| compound | symmetry | theory | mean distance from Pb to its 5 nearest neighbours [Å] |
|---|---|---|---|
| PbN3Br | P21/m | DFT (PBEsol) | 2.814 |